Calculated properties

[r²SCAN] Cu-Pt-Ni-Al compound CuPtNi2Al2 (space group Amm2), -1.6% uniaxial strain along [001]: longest Cu–neighbour distance in the first coordination sphere = 2.645 angstrom, mean transverse normal strain = 0.617 %